the reaction RuO3* → RuO2* + O* on Ru(0001) precovered with 15.7 Si per nm², 1.02 nm² cell | r2SCAN+rVV10//rev-vdW-DF2 (remark: the same calculation in rev-vdW-DF2 missed its lab check on clean surfaces' barriers; the surface itself rearranges; an adsorbed state may be short-lived; the barrier may be far too high, as the path may not begin at the reactant's lowest pose; the layer is metastable; only an estimate, as no saddle converged) | barrier height from the adsorbed reactant to the transition state: 0.53 eV
reaction MoO2(acac)2* → MoO(acac)2* + O* on Mo(110) precovered with 3.4 C2H5 per nm², 1.75 nm² cell, acac: acetylacetonate | optB88-vdW//rev-vdW-DF2 (remark: the same calculation in rev-vdW-DF2 missed its lab check on clean surfaces' barriers) | barrier height from the adsorbed reactant to the transition state: 0.66 eV | transition-state energy relative to the gas-phase reactant: -4.53 eV